DFT results

We ran r²SCAN on rhombohedral In$_6$PoO$_{12}$ (R$\bar{3}$) and found that its mean Bader charge (In) is 1.99 e, its mean Bader charge (Po) is 3.02 e and its mean Bader charge (O) is -1.25 e.
When orthorhombic Sr$_5$Ge$_2$Te$_2$ (Cmce) is calculated with HSE06, the computed least direct gap is 1.37 eV, the computed band gap with spin-orbit coupling is 1.34 eV and the computed least direct gap with spin-orbit coupling is 1.37 eV.